O on N's site with added H near the interface of Si3N4 on the polar faces of GaN, 6.0 Å into the GaN from interface 2, the N face, (000-1), of GaN against Si3N4 | HISS (remark: one site in one model; not checked against measurements) | E_bind of H (isolated-atom reference, positive = stable against loss of the atom), same charge +1 with and without the atom -0.67 eV | H binding energy Eb (free-atom reference, EF at the GaN VBM, positive = bound) 3.84 eV | H binding energy Eb (free-atom reference, positive if bound, EF at GaN midgap) 1.81 eV | Eb vs. free H atom (EF = Ec of GaN, > 0 if bound) 1.71 eV
Hf-site Si with added H close to the a-HfO₂/a-InGaZnO₄ interface, 2.6 Å into the amorphous HfO2 from interface 1 | r²SCAN (remark: one site in one model; its depth differs with its charge; not checked against measurements) | E_bind of H (isolated-atom reference, positive = stable against loss of the atom), same charge +1 with and without the atom 5.08 eV | E_bind of H (isolated-atom reference, positive = stable against loss of the atom), EF at the amorphous InGaZnO₄ CBM 3.98 eV